Simulation summary

r2SCAN on HSE06 geometries predicts that In on Ga's site next to a vacancy of O in beta-Ga2O3 (space group C2/m) (charge +1, spin 1/2, on the Ga site with 4 O at a mean 1.84 Å and the O site with 3 Ga at a mean 1.91 Å, about Cs symmetry, nucleus: O with 4 Ga at 1.92 to 2.08 Å, 3.99 Å from the atom with the most spin) (remark: this charge is never the stable one; the sign means little, as η is near 1) has a ¹⁷O quadrupolar coupling constant CQ of -2.40 MHz. optB86b-vdW on r2SCAN geometries predicts that Bi on Ti's site in TiSi (space group Pnma) (rich limits set by the pure elements or spontaneous vacancies, ignoring other compounds) (remark: not checked against measurements) has a defect formation energy of dissolved Bi, Ti-rich chemical potentials, bulk Bi reference of 5.59 eV and a defect formation energy of dissolved Bi, Si-rich chemical potentials, bulk Bi reference of 4.04 eV.